B2 RuV in Pm-3m, (110) facet, 6.3 Å film by r²SCAN+SOC → surface energy γ 2.5 J/m^2